Simulation summary

Calculations on Y2Pt4Ge3Si (P-4m2, no. 115) with DFT (r2SCAN) yield a DOS near E_F (about ±0.4 eV) of 0.444 states/eV per atom.
With PBEsol+U, we obtain for a half-Heusler HoNiBi(1 1 0) slab (4.5 Å slab) a DOS near E_F (about ±0.2 eV) of 0.260 states/eV per atom, a spin polarization around the Fermi energy of 33.26 % and a highest spin magnetic moment among all atomic sites of 3.988 μ_B.
Calculations on Pd-site Au in Mg-Hf-Pd compound MgHfPd2 (P63/mmc, no. 194) (1 out of 16) with r2SCAN+SOC (remark: doubtful: it includes the strain energy of another functional's geometry) yield a ΔE_sub of 0.1 eV.
With r2SCAN+SOC, we obtain for the (1 0 0) surface of strontium copper arsenide SrCu2As2 (P4/nmm, no. 129) (8.5 Å slab) a DOS near E_F (about ±0.2 eV) of 0.494 states/eV per atom.
With SOGGA, we obtain for Si-site Se in zinc blende Si0.5Ge0.5 (1 out of 27) a calculated HOMO-LUMO energy gap ΔE_HL of 0.000 eV.
Calculations on Li-site Zn in Li-Sr-Bi compound LiSrBi (P4/nmm, no. 129) (1 out of 8) with hybrid DFT (HSE06) (remark: doubtful: it includes the strain energy of another functional's geometry) yield a ΔE_sub of 1.5 eV.
With DFT-PBEsol, we obtain for a neutral Ga-site vacancy in indium gallium telluride InGa2Te4 (I-4, no. 82) (35 atoms/cell) a DOS near E_F (about ±0.4 eV) of 0.284 states/eV per atom.
Calculations on Cu-site Pd in calcium copper oxide CaCu2O3 (Pmmn, no. 59) (1 out of 16) with DFT (r2SCAN) yield a DOS near E_F (about ±0.4 eV) of 0.272 states/eV per atom.
Calculations on an O3-sodium cobalt oxide(11-20) slab (R-3m, no. 166) (5.8 Å slab) with LDA+U yield a highest spin magnetic moment among all atomic sites of 2.996 μ_B.
With DFT-PBEsol, we obtain for the iron cobalt nickel boride Fe3Co4NiB4 (Cmm2, no. 35) a DOS near E_F (about ±0.4 eV) of 0.893 states/eV per atom, a spin polarization around the Fermi energy of -34.18 % and a highest spin magnetic moment among all atomic sites of 1.860 μ_B.
With PET-OMat-S (machine-learned potential), we obtain for the (0 1 0) surface of barium strontium tin antimonide Ba2SrSn2Sb4 (C2/m, no. 12) (8.0 Å slab) a γ_surf of 0.4 J/m2.
Calculations on the (1 0 0) surface of Sr-Ru-Ir-Ga compound SrRuIrGa2 (I-4m2, no. 119) (12.7 Å slab) with DFT-PBEsol yield a DOS near E_F (about ±0.2 eV) of 0.674 states/eV per atom.